Computed values

ωB97X-D3(BJ) run on gas-phase reaction HfCl4 + Si(NH2)4 → Hf(NHSi(NH2)3)Cl3 + HCl, second reactant: a molecular model of an amino group; surface modeled: silicon nitride finished: Hf-Cl distance (reacting bond in the first reactant) = 2.31 Å, Hf-Cl Mayer bond order (reacting bond in the first reactant) = 1.17, Hirshfeld charge on the Hf in the first reactant = 0.66 e, H-N distance (reacting bond in the second reactant) = 1.01 Å, H-N Mayer bond order (reacting bond in the second reactant) = 0.95
PBEsol ΔSCF on r2SCAN+rVV10 geometries run on fluorine-passivated Si(100)-2×1 surface with a single F on every dimer atom, Cl atom (bonded to Si of the surface) of reacted SiHCl3 (split into Cl2FHSi (with F from the slab, with no bond to the surface) and Cl (on Si)), adsorption density 0.85 nm⁻² (remark: its lab check passed, but had no case like this; other products may be lower) finished: core-level Cl 2p3/2 binding energy (from the vacuum level of the adsorbate-free surface, calibrated to one measured line) = 205.02 eV
PBEsol ΔSCF on r2SCAN+rVV10 geometries run on adsorbate-free Ir(111), F atom (in F4W; bonded to W; one of 4 alike) of the adsorbed product of the step WF5* → WF4* + F* (earlier: WF6 dissociates at its bond to F), adsorption density 0.98 nm⁻² (remark: its lab check passed, but had no case like this; the product may have lower forms) finished: core-level F 1s binding energy (from the Fermi level, calibrated to one measured line) = 684.25 eV
optB88-vdW//rev-vdW-DF2 run on dissociation of adsorbed CH₃CH₂C(O)CHCHCCH into adsorbed CH₃CHC(O)CHCHCCH and H on Mo(110) (remark: the same calculation in rev-vdW-DF2 missed its lab check) finished: activation barrier from the adsorbed reactant = 0.49 eV, energy of the transition state relative to the gas-phase reactant = -5.50 eV
optB88-vdW//rev-vdW-DF2 run on CH₂CHCHC adsorbed on the Si-terminated Mo₃Si(110) surface (remark: the same calculation in rev-vdW-DF2 missed its lab check) finished: formation energy (against CH4(g) and H2(g)) = 4.05 eV
one-shot HSE06 on r2SCAN+rVV10 orbitals and geometries run on a free-standing (110) film of 4 cation layers cut from tetragonal (P42/nmc) HfO2, indexed on a 3.6 × 3.6 × 5.2 Å cell, with 2 H2O taken up on each face per 26 Å² cell (remark: not checked against measurements; sensitive to the arrangement of H; the k-mesh can miss a band edge) finished: electron affinity (from the bulk band edge, mean of both faces) = 0.20 eV
RPBE//rev-vdW-DF2 run on the reaction TaH2* → TaH* + H* on Si-terminated TaSi2(10-12) (remark: the surface itself rearranges) finished: activation barrier from the adsorbed reactant = 0.53 eV
PBEsol on HSE06 geometries run on beta-N₄Si₃ (space group P6₃/m, #176), C–P complex (C_{Si}–P_{Si}), charge 0, spin 1/2, about C1 symmetry, nucleus: Si with 4 N at 1.73 to 1.77 Å, 3.0 Å from the atom with the most spin (remark: the isotropic part lacks core polarization) finished: isotropic ²⁹Si hyperfine coupling a = -85.2 MHz, axial ²⁹Si hyperfine coupling b (A∥ = a + 2b) = -4.04 MHz
DFT-LDA run on wurtzite-type ZnO with magnesium substituted on 50% of the cation sites, no applied stress, one SQS realization with cell contents Zn₂₄Mg₂₄O₄₈, uniformly poled (one domain) (remark: not checked against measurements) finished: piezoelectric constant e33 = 1.56 C/m², piezoelectric constant e31 = -0.68 C/m², piezoelectric constant e15 = -0.48 C/m², piezoelectric constant e31,f of a clamped film = -1.60 C/m²
r2SCAN+rVV10 run on α-AlF₃(112̄0) slab, top Al atom (originally bonded to 5 F) carrying 3 Cl (the surface has 3 F fewer), 1.39 nm² surface cell (remark: a state may be metastable) finished: Bader charge of the Al atom = 2.55 e, total Bader charge of the ligands = -2.41 e, outward displacement of the Al atom = 0.21 Å, length of the Al atom's shortest bond to the surface = 1.77 Å, number of the Al atom's remaining bonds to the surface = 2
r2SCAN meta-GGA run on InGaZnO₄ with an amorphous structure, O atom (bonded to 2 In and 2 Zn; 3.68 Å from the defect) at an O vacancy holding one H (charge -1; as H on metal; the missing O was bonded to 3 In and 1 Zn; nearest metals Zn at 1.5 Å, Zn at 1.7 Å, Zn at 1.8 Å, Zn at 2.4 Å and Zn at 3.2 Å) (remark: not checked against measurements; a learned potential made the glass; metals trap two of the electrons, and in HSE06 such forms are almost never as stable as charge +1; includes a lasting rearrangement of the glass; without the cell's charged background, about 0.2 eV higher per unit of positive charge; with the core hole its sign may differ) finished: initial-state O 1s binding-energy shift (relative to its element's mean in the defect-free film) = -0.09 eV, initial-state O 1s binding-energy shift (relative to the same atom without the defect) = -0.20 eV
ωB97M-V//ωB97X-D3(BJ) run on gas-phase dissociation RuEt(CO)⁺ (rearranged) → RuEt⁺ (rearranged) + CO (remark: not checked against measurements; unsure, as CCSD(T) disagrees; a ground state's spin is unsure) finished: dissociation energy at 0 K = 1.77 eV
PBEsol ΔSCF on r2SCAN+rVV10 geometries run on gaseous tert-butylamine (tBuNH2), C atom (bonded to 3 H and C; one of 3 alike), single molecule in vacuum finished: core-level C 1s binding energy (from the vacuum level, calibrated to one measured line) = 290.37 eV, core-level C 1s binding-energy shift (relative to C bonded to 4 H in gaseous CH4) = -0.47 eV
harmonic transition-state theory on rev-vdW-DF2 run on AlH(CH₃)₂* + TiI₄* → AlH(CH₃)₂I* + TiI₃* step on the (110) surface of Al₃Ti with Al termination (remark: this method missed its lab check on barriers) finished: log10 of the forward rate constant in s⁻¹ (200 °C, per site at unit coverages) = 11.7, log10 of the forward rate constant in s⁻¹ (300 °C, per site at unit coverages) = 11.9, log10 of the forward rate constant in s⁻¹ (400 °C, per site at unit coverages) = 12.1
RPBE//rev-vdW-DF2 run on elementary step *Si₂H₆ → *SiH₃SiH₂ + *H on Si-terminated C54-TiSi₂(111) in the presence of 4.4 preadsorbed CH₃CH(CH₃)O per nm², surface cell area 1.36 nm² (remark: the surface itself rearranges; the layer rearranges into a lower form than its reference; an adsorbed state may be short-lived; the layer has a lower arrangement that the search missed; counts from the reactant's rearranged layer; the top may be too high, as its layer is in a higher form than the reactant's; the search may have missed a lower arrangement of the layer; the barrier may be far too high, as the top wasn't joined to the reactant; no saddle, as the path falls straight to the products; further bonds break past the saddle; the reactant is unbound in this method, so this means little) finished: energy of the proposed path's top above the adsorbed reactant = 1.82 eV
ωB97M-V//ωB97X-D3(BJ) run on Rh(O)H → RhO + H (gas phase) (remark: not checked against measurements) finished: bond dissociation energy at 0 K = 2.45 eV
HSE06 hybrid DFT run on N vacancy near the interface of SiO₂ deposited on the polar faces of GaN, 5.9 Å into the GaN from interface 2 (N-face (0001̄) GaN against SiO₂), site bonded to 4 Ga (remark: one site in one model; this method missed its lab check) finished: effective correlation energy U (charge +1) = 2.64 eV, effective correlation energy U (charge 0) = 0.07 eV
r2SCAN+rVV10 run on H-covered silicon (001) surface with 2×1 periodicity, apart from the reaction site, containing one P atom in the nearest like top-layer site not bonded to the reaction site, reaction Si2H6(g) → SiH3* + SiH3* (dissociative adsorption) at the two atoms of one dimer (bare Si and bare Si), H-free P, 2.36 nm² cell finished: Si-Si distance at the transition state (a bond that the reaction forms, shorter of two) = 2.56 Å, Si-Si distance at the transition state (a bond that the reaction forms, longer of two) = 2.93 Å, Si-Si distance at the transition state (a bond that the reaction breaks) = 2.43 Å, lower bound on the transition state's imaginary frequency = 217 cm-1
r2SCAN ΔSCF run on AlN, Ru replacing Al (Ru_{Al}), charge +1, atom: Al with 4 N at 1.88 to 1.96 Å, 4.8 Å from the defect (remark: such values missed their lab check, which had only other elements) finished: core-level Al 2p binding-energy shift (relative to the perfect crystal) = 0.55 eV, initial-state part of the Al 2p shift (relative to the perfect crystal) = 0.59 eV, final-state (screening) part of the Al 2p shift (relative to the perfect crystal) = -0.04 eV
ωB97M-V//r2SCAN+rVV10 run on amorphous SiO₂ with Si-bound CH₃ groups at an areal density of 4.1 nm⁻², reaction HfCl4 → HfCl3* + Cl* (opening one of the surface's Si-O bonds), 1.45 nm² supercell (remark: not checked against measurements; may include the release of crowding strain; one patch of a glass that a learned potential made; the slab may have a lower form) finished: reaction energy (from the separated reactants to the adsorbed products) = -1.42 eV
HSE06 hybrid DFT run on hexagonal La₂O₃, Br replacing O (Br_{O}), 1a site, nearest neighbours 6 La + 6 O, d_avg = 2.94 Å (remark: a further charge may be stable; this method missed its lab check) finished: lowest stable charge = 0.00 e
PW6B95-D3(BJ)//ωB97X-D3(BJ) run on TaI₄ + SiH₃I abstraction channel of the gas-phase TaI₅ + SiH₃ reaction (remark: the same calculation in ωB97M-V missed its lab check on transition metals' reaction enthalpies; strong spin-orbit coupling is left out) finished: reaction enthalpy at 298 K = -122.6 kJ/mol
rev-vdW-DF2 run on bilayer WSi₂N₄ in the parallel AbBcBbA BcCaCcB configuration, stacking notation starts at the bottom, capitals mark anions (remark: not checked against measurements; sensitive to the choice of valence shells) finished: interlayer spacing between the facing atomic planes = 2.999 Å
r2SCAN-D4//ωB97X-D3(BJ) run on gas-phase dissociation GaMe2(SMe) → GaMe(SMe) + CH3 (remark: not checked against measurements) finished: bond dissociation energy at 0 K = 2.92 eV